| Crystal | Space group | Case | Functional | Remark | Atomic p spin population ρ_p (PAW sphere) [electrons] |
|---|---|---|---|---|---|
| quartz (silica) | P3221, No. 154 | substitutional B on the Si site, charge +1, spin 1, about C2 symmetry, nucleus: O with 2 Si at 1.60 to 1.62 Å, 3.49 Å from the atom with the most spin, mean of 2 alike | HSE | a lower, rearranged state exists; HSE06, which gave the structure, may spread the hole too far | 0.020 |